{"formula": "tetragonal CsSn4Bi3 intermetallic", "sg": "P4/mmm, No. 123", "xc": "AM05", "cell volume per atom [Å³ per atom]": 37.2}
{"formula": "CsTiO6Cl", "sg": "P312", "xc": "MACE-MPA-0 (machine-learned potential)", "cell volume per atom [Å³ per atom]": 16.4}